r2SCAN+rVV10 run on ordered Ge0.5Si0.5P (P3m1) finished: computed Kane parameter E_p for the transition across the lowest direct bandgap = 1.02 eV
PBE run on GaSF (P-6m2), gap: HSE06, wavelength: 589, thickness: 500 finished: computed Kane parameter E_p for the transition across the lowest direct bandgap = 0.40 eV
r2SCAN run on NaPbSeBr (P4/nmm), gap: HSE06, wavelength: 589, thickness: 500 finished: computed Kane parameter E_p for the transition across the lowest direct bandgap = 2.32 eV
r2SCAN+rVV10 run on Rb2AgAs (Cmcm) finished: computed Kane parameter E_p for the transition across the lowest direct bandgap = 0.21 eV, computed energy of the absorption threshold above the fundamental gap = 0.38 eV
r2SCAN+rVV10 run on InSbO4 (I4_1md) finished: computed Kane parameter E_p for the transition across the lowest direct bandgap = 0.00 eV
r2SCAN+rVV10 run on Zn4InGaO7 (P6_3/mmc) finished: computed Kane parameter E_p for the transition across the lowest direct bandgap = 2.46 eV
r2SCAN+D4 run on GeWO4 (Cc) finished: computed Kane parameter E_p for the transition across the lowest direct bandgap = 0.00 eV, computed energy of the absorption threshold above the fundamental gap = 0.77 eV
r2SCAN run on K6SrO4 (P-43m) finished: computed Kane parameter E_p for the transition across the lowest direct bandgap = 0.01 eV
r2SCAN+rVV10 run on CuP4S3Br (P-1) finished: computed Kane parameter E_p for the transition across the lowest direct bandgap = 0.11 eV
r2SCAN run on B4P4N4Se3 (P3) finished: computed Kane parameter E_p for the transition across the lowest direct bandgap = 0.21 eV
r2SCAN+rVV10 run on AsTeI (P3m1) finished: computed Kane parameter E_p for the transition across the lowest direct bandgap = 2.21 eV
r2SCAN+rVV10 run on LaOBr3 (Cmc21) finished: computed Kane parameter E_p for the transition across the lowest direct bandgap = 0.00 eV
r2SCAN run on BaHgO2 (R-3m) finished: computed Kane parameter E_p for the transition across the lowest direct bandgap = 0.00 eV
r2SCAN run on KCuO (I4/mmm) finished: computed Kane parameter E_p for the transition across the lowest direct bandgap = 0.00 eV
r2SCAN run on Hg3Ge3Si5O17 (C2) finished: computed Kane parameter E_p for the transition across the lowest direct bandgap = 0.19 eV
r2SCAN run on CdAs2O6 (P-31m) finished: computed Kane parameter E_p for the transition across the lowest direct bandgap = 0.73 eV